| compound | symmetry | case | measured | method | remark | result |
|---|---|---|---|---|---|---|
| RhSi3As2 | #1 | substitutional ruthenium on the rhodium site (RuRh) (site 1 of 2), 1 in 6 | - | HSE06 | - | calculated widest gap near the Fermi level 0.821 eV; calculated gap between filled and empty levels 0.000 eV |
| GeSe2 | #122 | - | GeSe2 (amorphous): optical gap 2.18 eV (298 K, Tauc gap) | HSE06 | - | calculated widest gap near the Fermi level 2.614 eV; calculated gap between filled and empty levels 2.614 eV |
| InGaAl2N4 | P-42c | - | - | vdW-DF-cx | - | calculated widest gap near the Fermi level 2.230 eV; calculated gap between filled and empty levels 2.230 eV |
| rhombohedral Bi2Se3 | R-3m | Co substituting for Bi, 1 in 14 | undoped Bi2Se3 (tetradymite, R-3m): band gap 0.27 eV (298 K) | evGW@r2SCAN | doubtful: the k-points may have missed a band edge, or a crossing of bands | calculated widest gap near the Fermi level 0.806 eV |
| Ruddlesden-Popper Ba2SnO4 | #139 | substitutional selenium on the oxygen site (SeO) (next to 2 Sn), 1 in 20 | - | HSE06 | - | calculated widest gap near the Fermi level 3.646 eV; calculated gap between filled and empty levels 3.646 eV |
| Ag2MnSnS4 | I-4 | Ge substituting for Sn, 1 in 4 | undoped Ag2MnSnS4 (monoclinic): band gap 2.0 eV | evGW@r2SCAN | - | calculated widest gap near the Fermi level 1.760 eV; calculated gap between filled and empty levels 1.760 eV |
| CsRb3Cd2Sn2 | #6 | neutral vacant tin site (VSn) (8-fold site), 32-atom cell | - | B1WC | doubtful | calculated widest gap near the Fermi level 0.376 eV; calculated gap between filled and empty levels 0.376 eV; net spin moment of the cell 0.000 μB |
| Y6RuI10 | P-1 | neutral Y vacancy (site 2 of 3), 34-atom cell | - | CAM-B3LYP | doubtful | calculated widest gap near the Fermi level 2.952 eV |
| Cu2CdSiS4 | Pmn21 | - | band gap 2.45 eV (orthorhombic) | MS-PBEl | - | calculated widest gap near the Fermi level 1.365 eV; calculated gap between filled and empty levels 1.365 eV |
| Sc2InAlN4 | R3m | O substituting for N (next to 3 Al and 3 In), 1 in 16 | - | r2SCAN+rVV10 | - | calculated widest gap near the Fermi level 1.360 eV; calculated gap between filled and empty levels 0.000 eV |
| MgCdZn2S4 | #121 | substitutional chlorine on the sulfur site (ClS), 1 in 20 | - | LDA | - | calculated widest gap near the Fermi level 1.765 eV; calculated gap between filled and empty levels 0.000 eV |
| MgCd3Hg2Te6 | #1 | substitutional phosphorus on the tellurium site (PTe) (site 1 of 6), 1 in 12 | - | HSE06 | - | calculated widest gap near the Fermi level 0.958 eV; calculated gap between filled and empty levels 0.000 eV |